Simulation summary

| compound | space group | case | theory | remark | result |
|---|---|---|---|---|---|
| 4H-carborundum | - | Si-site S (SSi), Si(k) site, total magnetization 1 μ_B (q = -1) and 0 μ_B (q = -2) | DD-r2SCAN + one-dimensional multiphonon theory with HSE06 coupling | such values missed their lab check badly, and real capture can be far faster | direct multiphonon-emission cross section for conduction-band electron capture at 300 K, q = -1 7.2e-17 cm² |
| monoclinic hafnium(IV) oxide | - | C interstitial defect (C_i), net spin moment: 0 μB for charge +4, 1 μB for charge +3, metastable defect configuration for charge +4 | HISS + one-dimensional multiphonon theory with HSE06 coupling | one charge is never the lowest (negative U); the host also self-traps holes; the repulsion is overstated; such values missed their lab check badly, and real capture can be far faster | hole capture cross-section σ_p at 300 K via direct multiphonon emission, defect charge q = +3 before capture 4.1e-22 cm² |
| diamond-cubic Ge | Fd-3m | interstitial Ti, net spin 2 μB at charge +2 and 3 μB at charge +1 | r2SCAN + one-dimensional multiphonon theory with HSE06 coupling | one charge would lose its carrier to a band; from an extrapolated curve; other routes probably dominate; such values missed their lab check badly, and real capture can be far faster | direct multiphonon-emission cross section for conduction-band electron capture at 300 K, q = +2 1.3e-24 cm² |
| beta-trisilicon tetranitride | - | Si–vacancy defect pair (SiN–VN), first N site 3-coordinate by Si, mean 1.73 Å, second N site 3-coordinate by Si, mean 1.74 Å, spin-only moments 0 μB (charge 0) and 1 μB (charge -1), charge -1 in a higher-lying local minimum | HSE06 + one-dimensional multiphonon theory | one charge is never the lowest (negative U); depends on where the coupling is taken; such values missed their lab check badly, and real capture can be far faster | direct multiphonon-emission cross section for conduction-band electron capture at 300 K, q = 0 3.6e-21 cm²; direct multiphonon-emission cross section for conduction-band electron capture at 150 K, q = 0 2.3e-21 cm²; direct multiphonon-emission cross section for conduction-band electron capture at 450 K, q = 0 7.5e-21 cm²; direct multiphonon rate coefficient for electron capture at T = 300 K into the defect with initial charge q = 0 4.9e-14 cm³/s; activation energy of the electron capture cross-section near 300 K, charge state 0 0.03 eV |
| wurtzite gallium mononitride | - | Rh interstitial defect (Rh_i), net magnetization 0 μB (q = +3), 1 μB (q = +2) | DD-r2SCAN + one-dimensional multiphonon theory with HSE06 coupling | from an extrapolated curve; other routes probably dominate; depends on where the coupling is taken; such values missed their lab check badly, and real capture can be far faster | direct multiphonon-emission cross section for conduction-band electron capture at 300 K, q = +3 1.6e-23 cm² |
| elemental silicon-I | - | Au–F defect pair (Au_Si–F_i), net magnetization 2 μB (q = 0), 1 μB (q = -1) | HSE06 + one-dimensional multiphonon theory | it has rearranged away from the named sites; the spin is unsure; one vibration describes it poorly; such values missed their lab check badly, and real capture can be far faster | direct multiphonon-emission cross section for conduction-band electron capture at 300 K, q = 0 8.5e-15 cm²; direct multiphonon-emission cross section for conduction-band electron capture at 150 K, q = 0 5.4e-15 cm²; direct multiphonon-emission cross section for conduction-band electron capture at 450 K, q = 0 8.9e-15 cm²; direct multiphonon rate coefficient for electron capture at T = 300 K into the defect with initial charge q = 0 1.8e-07 cm³/s; activation energy of the electron capture cross-section near 300 K, charge state 0 0.01 eV |
| indium gallium zinc oxide | P2/m | Ga-site Au (AuGa), ordered cation arrangement, net magnetization 1 μB (q = +1), 0 μB (q = 0) | HISS + one-dimensional multiphonon theory with HSE06 coupling | other routes probably dominate; such values missed their lab check badly, and real capture can be far faster | hole capture cross-section σ_p at 300 K via direct multiphonon emission, defect charge q = 0 before capture 6.1e-18 cm² |
| monoclinic zirconium(IV) oxide | P2_1/c | Zr-site Rh (RhZr), net magnetization 2 μB (q = +1), 1 μB (q = 0) | DD-r2SCAN + one-dimensional multiphonon theory with HSE06 coupling | the host also self-traps holes; such values missed their lab check badly, and real capture can be far faster | hole capture cross-section σ_p at 300 K via direct multiphonon emission, defect charge q = 0 before capture 1.6e-16 cm² |
| α-quartz SiO2 | P3221 | vacancy of Si, net spin 0 μB at charge 0 and 1 μB at charge -1, in a metastable form at charge -1 | r2SCAN + one-dimensional multiphonon theory with HSE06 coupling | a lower electronic state was found; one charge is never the lowest (negative U); one vibration describes it poorly; from an extrapolated curve; such values missed their lab check badly, and real capture can be far faster | direct multiphonon-emission cross section for conduction-band electron capture at 300 K, q = 0 1.1e-14 cm² |
| monoclinic gallium sesquioxide | - | Ga-site Li (LiGa), Ga site surrounded by 4 O atoms averaging 1.84 Å away, m_tot(q = -1) = 1 μB, m_tot(q = -2) = 0 μB, q = -2 not in its ground-state configuration | HSE06 + one-dimensional multiphonon theory | depends on where the coupling is taken; such values missed their lab check badly, and real capture can be far faster | direct multiphonon-emission cross section for conduction-band electron capture at 300 K, q = -1 3.2e-22 cm²; direct multiphonon-emission cross section for conduction-band electron capture at 150 K, q = -1 3.6e-23 cm²; direct multiphonon-emission cross section for conduction-band electron capture at 450 K, q = -1 1.4e-21 cm²; direct multiphonon rate coefficient for electron capture at T = 300 K into the defect with initial charge q = -1 7.2e-15 cm³/s; activation energy of the electron capture cross-section near 300 K, charge state -1 0.09 eV |